PbHg$_{3}$CdZn$_{4}$Sn$_{3}$O$_{16}$ [P1] was studied in HSE06 with spin-orbit coupling where it matters, at 300 K, where its conduction-band DOS effective mass from HSE06 equals 0.20 m_0.
BiMgZnInO$_{6}$ [Pna2$_{1}$] was studied in HSE06 with spin-orbit coupling where it matters, at 300 K, where its conduction-band DOS effective mass from HSE06 equals 0.27 m_0.